Calculated properties

When an O vacancy near the interface of orthorhombic Hf0.5Zr0.5O2(100) on amorphous SiO2 (0.7 Å into the orthorhombic Hf0.5Zr0.5O2 from interface 1, total charge 0, reaction: the O vacancy + H2 → 2 H on its cations) is calculated with r2SCAN+rVV10 (remark: one path at one site in one model; the H2 is bound to the site; a doubtful saddle; no saddle lies above both ends; more than one step, with one saddle converged; not checked against measurements), the ETS relative to neutral site + H2(g) is 0.52 eV. We ran r2SCAN+rVV10 on rescaled rev-vdW-DF2 geometries on a single Ag-for-Si substitution in the terminating Si plane of IrSi(011) (axes b < a < c) (remark: the same calculation in rev-vdW-DF2 missed its lab check on pure metals) and found that its substitution energy of Ag for Si relative to bulk Ag and bulk Si is 2.07 eV.